First-principles data

TaWCo6 (space group P-6m2, No. 187), Pt on the Co site (Pt_Co) (site 1 of 2), 8.33% Pt
functional: DFT-PBEsol
lattice constant a: 5.135 Å
lattice constant c: 4.110 Å
mean distance from the doped site to its 12 nearest neighbours: 2.568 Å
change in volume per atom: 3.381 %

MgSn2Br6(10-10) surface (space group P-31m, No. 162), 12.3 Å film
functional: DFT-PBEsol
electron affinity: 3.97 eV

wurtzite ZnSe(10-10) surface (space group P63mc, No. 186), 3.5 Å film
functional: PBEsol+D3(BJ)
ionization potential: 5.74 eV
experimental value: ZnSe (F-43m): ionisation energy 6.82 eV (vacuum-cleaved surface)

eta2-AlCu(100) surface, 4.0 Å film
functional: DFT-PBE
work function: 4.35 eV

SnSiGe2(11-20) surface (space group R3m, No. 160), 4.2 Å film, hydrogen-capped
functional: DFT-PBE
electron affinity: 3.22 eV

Ge2SbGaTe2Se3 (space group P3m1, No. 156)
functional: MACE-MPA-0 (machine-learned potential)
remark: doubtful: it includes the strain energy of another functional's geometry
formation energy: -0.21 eV per atom

IrCoSi2(001) surface (space group P21, No. 4), 9.2 Å film
functional: DFT-PBE
work function: 4.65 eV

RhNiAs(001) surface (space group P4/nmm, No. 129), 12.2 Å film
functional: DFT-PBEsol
mean distance to the nearest neighbour: 2.396 Å
distance between the film's outermost nuclei: 10.18 Å
shortest distance between two atoms: 2.350 Å